{"formula": "CdZn₄S₅", "sg": "I-4m2, #119", "xc": "PBE+D4", "electron effective mass [electron masses]": 0.16}
{"formula": "Al₂B₂N₃As", "sg": "R3m, #160", "case": "pressure: 3 GPa", "xc": "PBE+D4", "volume [Å³ per atom]": 10}
{"formula": "Ti₂Co₃Al₃", "sg": "P-4m2, #115", "xc": "DFT (r2SCAN)", "remark": "doubtful: it includes the strain energy of another functional's geometry", "formation energy [eV per atom]": -0.3}
{"formula": "rutile GeO2", "sg": "P42/mnm", "experimental value": "band gap = 4.68 eV (rutile)", "xc": "LDA (VWN)", "theoretical smallest direct gap [eV]": 1.105}